First-principles data

Formula  System  Method  Remark  Result
amorphous Si<sub>3</sub>N<sub>4</sub> network  reaction Si-N + NH3 → Si-NH2 + H-N of one molecule with one Si-N bond, for one 1.8 Å Si–N bond chosen for its low-energy transition state, attacked Si coordinated by 4 N, leaving N by 3 Si, Si–N–Si angles 114° and 115° to that bond  PBE0-D3(BJ) on r2SCAN+rVV10 geometries  barely checked against measurements; a learned potential made the glass; other bonds change too; probably about 0.2 eV too low, to judge by coupled cluster on molecules; the attacked bond doesn't fully break  barrier height ΔE‡ relative to the infinitely separated molecule and glass 0.78 eV
non-crystalline Al<sub>2</sub>O<sub>3</sub> with 7.2 surface OH groups per square nanometer  reaction [C6H5N]H* + AlMe2(OiPr) → [C6H5N]AlMe(OiPr)* + CH4 (AlMe2(OiPr) = isopropoxodimethylaluminium) at a full inhibitor layer of aniline (bound by aniline + OH* → C6H6N* + H2O; 4.5 per nm²), less one molecule per cell,, 1.11 nm² supercell  ωB97M-V//r2SCAN+rVV10  not checked against measurements; one patch of a glass that a learned potential made; the slab has a lower form  TS energy relative to separated reactants 0.00 eV; transition-state energy relative to the adsorbed state 1.19 eV; reaction energy with the products still adsorbed, referenced to the separated reactants -1.43 eV; ΔE<sub>r</sub> for non-interacting reactants going to non-interacting products -1.45 eV
non-crystalline SiO<sub>2</sub> with 4.1 surface OH groups per square nanometer  reaction O-H* + Hf(NMe2)4 → O-Hf(NMe2)3* + HNMe2 (Hf(NMe2)4 = tetrakis(dimethylamido)hafnium) at a full inhibitor layer of acetic acid (bound by AcOH + OH* → C2H3O2* + H2O; 3.4 per nm²), less one molecule per cell,, 1.45 nm² supercell  optB88-vdW//r2SCAN+rVV10  not checked against measurements; from a constrained structure, not a true saddle; one patch of a glass that a learned potential made; the slab has a lower form  TS energy relative to separated reactants -1.16 eV; transition-state energy relative to the adsorbed state 0.01 eV
amorphous Ta<sub>2</sub>O<sub>5</sub> network  reaction Ta-O + H2 → Ta-H + H-O of one molecule with one Ta-O bond, on average for 3 bonds taken as representative  r2SCAN on r2SCAN+rVV10 geometries  barely checked against measurements; a learned potential made the glass; probably about 0.2 eV too low, to judge by coupled cluster on molecules; the search is unsure in glasses with a metal; reducing the cations instead may be far more favourable; at some sites the attacked bond doesn't fully break; the search may have missed a lower form; at some sites a higher saddle may lie on the way  barrier height ΔE‡ relative to the infinitely separated molecule and glass 2.02 eV
disordered RuO<sub>2</sub> adlayer on Ru(0001) with surface OH coverage of 3.8 per nm² (model of native RuOx on Ru)  reaction Hf(NMe2)4 → C8H23HfN4* + H* (by C-H scission; Hf(NMe2)4 = tetrakis(dimethylamido)hafnium) at a full inhibitor layer of (dimethylamino)trimethylsilane (bound by SiMe3(NMe2) + H* → SiC3H9* + C2H7N; 2.5 per nm²), 1.57 nm² supercell  optB88-vdW//r2SCAN+rVV10  not checked against measurements; its electronic state is in doubt; one patch of a glass that a learned potential made  TS energy relative to separated reactants 0.53 eV; transition-state energy relative to the adsorbed state 1.45 eV; shift of the transition-state energy by the inhibitor, inhibited less uninhibited surface, each at its best site 2.45 eV; reaction energy with the products still adsorbed, referenced to the separated reactants -0.07 eV
clean Cu(111)  reaction RuO4 → RuO3* + O* at a full inhibitor layer of ethanol (bound by EtOH → C2H5O* + ½ H2; 4.7 per nm²), less one molecule per cell,, 1.48 nm² supercell  r2SCAN+rVV10  not checked against measurements; an unconfirmed saddle; the inhibitors move aside, over an unknown barrier  TS energy relative to separated reactants -3.21 eV; transition-state energy relative to the adsorbed state 0.57 eV; shift of the transition-state energy by the inhibitor, inhibited less uninhibited surface, each at its best site -0.40 eV
hydroxylated monoclinic ZrO2(-111), with 4.5 bridging OH per nm²  reaction O-[C3H9Si]* + MoO2Cl2 → O-MoO2Cl* + [C3H9Si]Cl at a full inhibitor layer of (dimethylamino)trimethylsilane (bound by SiMe3(NMe2) + H* → SiC3H9* + C2H7N; 3.0 per nm²), less one molecule per cell,, 1.33 nm² cell  rev-vdW-DF2//r2SCAN+rVV10  not checked against measurements  TS energy relative to separated reactants -0.30 eV; transition-state energy relative to the adsorbed state 1.37 eV; reaction energy with the products still adsorbed, referenced to the separated reactants -1.79 eV; ΔE<sub>r</sub> for non-interacting reactants going to non-interacting products -1.03 eV
clean W(110)  reaction HfCl4 → HfCl3* + Cl* at a full inhibitor layer of N,N-dimethylaniline (bound by PhNMe2 → C8H10N* + ½ H2; 2.0 per nm²), 1.48 nm² supercell  r2SCAN+rVV10  not checked against measurements  TS energy relative to separated reactants -0.94 eV; transition-state energy relative to the adsorbed state 0.22 eV; shift of the transition-state energy by the inhibitor, inhibited less uninhibited surface, each at its best site 2.08 eV; reaction energy with the products still adsorbed, referenced to the separated reactants -1.00 eV
clean Mo(110)  reaction Mo(CO)6 → Mo(CO)5* + CO* at a full inhibitor layer of pivalic acid (bound by tBuCOOH → C5H9O* + O* + ½ H2; 2.6 per nm²), 1.54 nm² supercell  optB88-vdW//r2SCAN+rVV10  not checked against measurements  TS energy relative to separated reactants 2.21 eV; transition-state energy relative to the adsorbed state 2.75 eV; shift of the transition-state energy by the inhibitor, inhibited less uninhibited surface, each at its best site 6.53 eV; reaction energy with the products still adsorbed, referenced to the separated reactants -0.15 eV
a-SiCN:H with 39 at.% H (modeled as Si<sub>36</sub>N<sub>22</sub>C<sub>28</sub>H<sub>54</sub>)  reaction Si-CH3 + HF → Si-F + CH4 of one molecule with one Si-CH3 bond, scission of a representative 1.87 Å bond, with 2 N and 2 C around the attacked silicon and 3 H and 1 Si around the leaving carbon, whose other bonds lie 107°, 111° and 115° from it  r2SCAN on r2SCAN+rVV10 geometries  barely checked against measurements; the glass is a bond-switching model; probably about 0.2 eV too low, to judge by coupled cluster on molecules  barrier height ΔE‡ relative to the infinitely separated molecule and glass 1.65 eV; activation barrier ΔE‡ referenced to the molecule's most stable precursor state at the bond 1.22 eV
non-crystalline TiO<sub>2</sub> with 4.1 surface OH groups per square nanometer  reaction O-H* + Ti(NMe2)4 → O-Ti(NMe2)3* + HNMe2 (Ti(NMe2)4 = tetrakis(dimethylamido)titanium) at a full inhibitor layer of butanethiol (bound by BuSH + OH* → C4H9S* + H2O; 2.7 per nm²), 1.46 nm² supercell  rev-vdW-DF2//r2SCAN+rVV10  not checked against measurements; a lower path may exist; a surface atom is drawn up, over an unknown barrier; from a constrained structure, not a true saddle; one patch of a glass that a learned potential made; the top may be a constrained point on the way into the layer  TS energy relative to separated reactants -0.48 eV
non-crystalline HfO<sub>2</sub> with 6.7 surface OH groups per square nanometer  reaction O-H* + HfCp2Cl2 → O-Hf(C5H5)2Cl* + HCl (HfCp2Cl2 = dichlorobis(cyclopentadienyl)hafnium) at a full inhibitor layer of bis(dimethylamino)dimethylsilane (bound by SiMe2(NMe2)2 + H* → SiC4H12N* + C2H7N; 1.7 per nm²), 1.19 nm² supercell  rev-vdW-DF2//r2SCAN+rVV10  not checked against measurements; from a constrained structure, not a true saddle; one patch of a glass that a learned potential made  TS energy relative to separated reactants 0.95 eV; transition-state energy relative to the adsorbed state 1.56 eV; shift of the transition-state energy by the inhibitor, inhibited less uninhibited surface, each at its best site 1.29 eV
pristine (100) surface of TiN  reaction RuCp2 → C10H9Ru* + H* (by C-H scission, with the H going to the surface's N; RuCp2 = bis(cyclopentadienyl)ruthenium) at a full inhibitor layer of pyridine (bound by pyridine → C5H4N* + ½ H2; 4.5 per nm²), 1.78 nm² supercell  r2SCAN+rVV10  not checked against measurements; from a constrained structure, not a true saddle  TS energy relative to separated reactants 3.40 eV; transition-state energy relative to the adsorbed state 4.02 eV; shift of the transition-state energy by the inhibitor, inhibited less uninhibited surface, each at its best site 3.16 eV
organosilicate glass (SiCOH) with two methyl groups to three Si (modelled as Si27C18O45H54)  reaction Si-O + H2S → Si-SH + H-O of one molecule with one Si-O bond, at one 1.64 Å bond picked for a low product, with the attacked Si bonded to 3 O and 1 C, and the leaving O to 2 Si at an angle of 134° to the bond  PBE0-D3(BJ) on r2SCAN+rVV10 geometries  barely checked against measurements; the glass is a bond-switching model; probably about 0.2 eV too low, to judge by coupled cluster on molecules; includes a lasting rearrangement of the glass  barrier height ΔE‡ relative to the infinitely separated molecule and glass 1.86 eV
bare Ru(0001)  reaction Hf(NMe2)4 → C8H23HfN4* + H* (by C-H scission; Hf(NMe2)4 = tetrakis(dimethylamido)hafnium) at a full inhibitor layer of diethyl sulfide (bound by Et2S → C2H5S* + C2H5*; 2.5 per nm²), less one molecule per cell,, 1.57 nm² cell  rev-vdW-DF2//r2SCAN+rVV10  not checked against measurements; the inhibitors move aside, over an unknown barrier  TS energy relative to separated reactants -0.24 eV; transition-state energy relative to the adsorbed state 0.78 eV; shift of the transition-state energy by the inhibitor, inhibited less uninhibited surface, each at its best site 2.60 eV
amorphous HfSiO4  reaction Hf-O + H2O → Hf-OH + H-O of one molecule with one Hf-O bond, at one 2.01 Å bond picked for a low transition state, with the attacked Hf bonded to 6 O, and the leaving O to 1 Si and 1 Hf at an angle of 103° to the bond  r2SCAN on r2SCAN+rVV10 geometries  barely checked against measurements; a learned potential made the glass; other bonds change too; probably about 0.2 eV too low, to judge by coupled cluster on molecules; the search is unsure in glasses with a metal; the attacked bond doesn't fully break  barrier height ΔE‡ relative to the infinitely separated molecule and glass -0.54 eV
a-Si:H with 10 at.% H (H<sub>12</sub>Si<sub>108</sub> model)  reaction Si-H + H2 → Si-H + H2 of one molecule with one Si-H bond, cleaving one typical 1.5 Å bond, attacked Si center with r_Si–H = 1.50 Å and r_Si–Si = 2.38/2.39/2.41 Å, leaving H coordinated by 1 Si  PBE0-D3(BJ) on r2SCAN+rVV10 geometries  barely checked against measurements; a learned potential made the glass; other bonds change too; some cells of the glass have a lower form; probably about 0.2 eV too low, to judge by coupled cluster on molecules  barrier height ΔE‡ relative to the infinitely separated molecule and glass 2.41 eV
amorphous As<sub>2</sub>Se<sub>3</sub> network  reaction As-As + H2O → As-OH + H-As of one molecule with one As-As bond, at one 2.55 Å bond picked as typical, with the attacked As bonded to 2 Se and 1 As, and the leaving As to 2 Se and 1 As at angles of 101° and 103° to the bond  PBE0-D3(BJ) on r2SCAN+rVV10 geometries  barely checked against measurements; a learned potential made the glass; probably about 0.2 eV too low, to judge by coupled cluster on molecules; the attacked bond doesn't fully break  barrier height ΔE‡ relative to the infinitely separated molecule and glass 2.09 eV; activation barrier ΔE‡ referenced to the molecule's most stable precursor state at the bond 2.69 eV
organosilicate glass (SiCOH) with one methyl group to three Si (modelled as Si30C10O55H30)  reaction Si-O + H2O → Si-OH + H-O of one molecule with one Si-O bond, at one 1.62 Å bond picked as typical, with the attacked Si bonded to 4 O, and the leaving O to 2 Si at an angle of 132° to the bond  r2SCAN+rVV10  barely checked against measurements; the glass is a bond-switching model; probably about 0.2 eV too low, to judge by coupled cluster on molecules  barrier height ΔE‡ relative to the infinitely separated molecule and glass 1.44 eV; activation barrier ΔE‡ referenced to the molecule's most stable precursor state at the bond 1.92 eV
amorphous SiOCN with 11% H (modelled as Si40O40N18C10H14)  reaction Si-N + H2 → Si-H + H-N of one molecule with one Si-N bond, at one 1.77 Å bond picked as typical, with the attacked Si bonded to 1 O, 2 N and 1 C, and the leaving N to 3 Si at angles of 107° and 122° to the bond  rev-vdW-DF2 on r2SCAN+rVV10 geometries  barely checked against measurements; the glass is a bond-switching model; probably about 0.2 eV too low, to judge by coupled cluster on molecules; the attacked bond doesn't fully break  barrier height ΔE‡ relative to the infinitely separated molecule and glass 2.46 eV; activation barrier ΔE‡ referenced to the molecule's most stable precursor state at the bond 1.09 eV
amorphous Si<sub>2</sub>N<sub>2</sub>O network  reaction Si-O + HCl → Si-Cl + H-O of one molecule with one Si-O bond, site selected as typical, Si–O distance 1.6 Å, first shell of 3 O and 1 N for the attacked Si and 2 Si for the leaving O, Si–O–Si = 145°  PBE0-D3(BJ) on r2SCAN+rVV10 geometries  barely checked against measurements; a learned potential made the glass; other bonds change too; probably about 0.2 eV too low, to judge by coupled cluster on molecules; the attacked bond doesn't fully break  barrier height ΔE‡ relative to the infinitely separated molecule and glass 3.02 eV; activation barrier ΔE‡ referenced to the molecule's most stable precursor state at the bond 1.21 eV
silicon-rich amorphous SiN:H containing 13 at.% hydrogen (modeled as Si<sub>52</sub>N<sub>56</sub>H<sub>16</sub>)  reaction Si-Si + H2O → Si-OH + H-Si of one molecule with one Si-Si bond, cleaving one typical 2.58 Å bond, attacked Si center with 3 N and 1 Si ligands, leaving Si with 3 N and 1 Si, angles to the bond at the leaving atom 100°, 117° and 123°  PBE0-D3(BJ) on r2SCAN+rVV10 geometries  barely checked against measurements; the glass is a bond-switching model; other bonds change too; probably about 0.2 eV too low, to judge by coupled cluster on molecules; the highest of 2 saddles  barrier height ΔE‡ relative to the infinitely separated molecule and glass 1.71 eV; activation barrier ΔE‡ referenced to the molecule's most stable precursor state at the bond 1.58 eV